Computed values

Compound  Space group  Case  Method  Result
CuIn0.125Ga0.875Se2  I-42d, No. 122  random substitutional alloy  DFT-r2SCAN  mean nearest-neighbour In–Se distance 2.59 angstrom; mean nearest-neighbour Ga–Se distance 2.44 angstrom
SrV0.25Ru0.75O3  Pm-3m, No. 221  random substitutional alloy  r2SCAN+U  mean nearest-neighbour V–O distance 1.94 angstrom; mean nearest-neighbour Ru–O distance 1.98 angstrom
Ti2.25Fe0.75AlC  Pm-3m, No. 221  random substitutional alloy  DFT-r2SCAN  mean nearest-neighbour Ti–C distance 2.08 angstrom; mean nearest-neighbour Fe–C distance 1.97 angstrom
Zn0.875Ni0.125O  P63mc  random alloy  DFT-r2SCAN  mean nearest-neighbour Zn–O distance 1.97 angstrom; mean nearest-neighbour Ni–O distance 1.97 angstrom